Within DFT (r2SCAN), SrB12H12 (P31c) is found to have a largest phonon frequency in the Brillouin zone of 2611 1/cm, an average phonon frequency of 1019 1/cm, a Θ_D from the first moment of the phonon DOS of 1954 K, a width of the widest forbidden frequency range between phonon bands of 1430 1/cm, a vibrational energy at 0 K of 189.5 meV atom⁻¹ and a heat capacity per unit mass at constant volume and 298 K of 0.955 kJ/(kg K).
HfH2S (R3m) was studied in DFT (r2SCAN), where its largest phonon frequency in the Brillouin zone equals 1506 1/cm, its highest zone-center longitudinal optical phonon frequency equals 1487 1/cm, its average phonon frequency equals 667 1/cm, its Θ_D from the first moment of the phonon DOS equals 1280 K, its width of the widest forbidden frequency range between phonon bands equals 344 1/cm and its vibrational energy at 0 K equals 124.1 meV atom⁻¹.
Within DFT (r2SCAN), YAlWO6 (P-31c) is found to have a largest phonon frequency in the Brillouin zone of 838 1/cm, an average phonon frequency of 401 1/cm, a Θ_D from the first moment of the phonon DOS of 770 K, a width of the widest forbidden frequency range between phonon bands of 36 1/cm, a vibrational energy at 0 K of 74.6 meV atom⁻¹ and a heat capacity per unit mass at constant volume and 298 K of 0.409 kJ/(kg K).
In2CrZr2Se6 (C2/m) was studied in r2SCAN+rVV10 (remark: has imaginary modes; may be too low, without LO-TO splitting), where its largest phonon frequency in the Brillouin zone equals 257 1/cm.